[RPBE] hexagonal BiPt2Sb(11-20) slab [P-6m2], slab: large: RPBE-calculated hydrogen adsorption energy ΔE_H* = -0.08 eV
[r2SCAN] MgNiPt5Au3 [Pmm2], (001) surface: surface energy γ = 1.1 J/m^2
[r2SCAN] LiCuMgSiSe2S2 [P-421m]: theoretical energy gap = 1.9 eV
[r2SCAN+rVV10] BiMgSbO6 [P42nm]: formation energy = -1.7 eV per atom
[DD-RSH-CAM] cubic AlP [Fd-3]: theoretical difference between the lowest direct and fundamental band gaps (E_dir − Eg) in DD-RSH-CAM = 0.10 eV
[r2SCAN] tetragonal GeOSrVZr [P4/nmm]: formation energy = -1.5 eV per atom
[a search for surface states (r2SCAN+rVV10)] rhombohedral AsLa3Te3 [R3c]: theoretical surface band gap = 1.07 eV
[r2SCAN] orthorhombic CuGa2N4P(110) slab [Pmn21]: ionization energy = 4.9 eV
[r2SCAN] hexagonal KN12Si6W3 [P-62m]: theoretical energy gap = 0.0 eV
[r2SCAN] orthorhombic GaNiTa [Cmcm]: bulk elastic modulus = 206 GPa
[r2SCAN] PdIn [P6/mmm]: bulk elastic modulus = 110 GPa
[HSE06] triclinic Bi12FO27PdTa3 [P1]: formation energy = -1.5 eV per atom